Computed values

Crystal; Case; Functional; Remark; Quadrupole coupling C_Q of ¹¹⁵In [MHz]
amorphous InGaZnO4 with a low mass density of 5.53 g cm⁻³; "In atom (bonded to 4 O; to 5 O without the defect; 2.80 Å from the defect) at an O vacancy (charge +2; the missing O was bonded to 3 In and 1 Zn; nearest metals In at 2.2 Å, In at 2.4 Å, In at 2.8 Å, In at 3.3 Å and Zn at 3.5 Å)"; LAK on r²SCAN geometries; "such values missed their lab check, which had only other elements; a learned potential made the glass; includes a lasting rearrangement of the glass"; -306